Computed values

aminated monoclinic HfO2(001), with 3.8 bridging NH2 and 3.8 bridging OH per nm², surface Hf atom (bonded to 5 O and N, and to O of the adsorbate; 1.2 Å below the adsorbate-free surface's top heavy atom) beside intact adsorbed H2O, coverage 0.95 per nm² / r2SCAN ΔSCF on r2SCAN+rVV10 geometries (remark: its lab check passed, but had no case like this; the surface is metastable, as it has a lower form; its calibration, in a metal, may not carry over; at best metastable, as a reacted form is lower; less sure for a transition metal in a compound) / BE(Hf 4f7/2) relative to E_vac of the surface prior to adsorption (single-line experimental calibration): 20.68 eV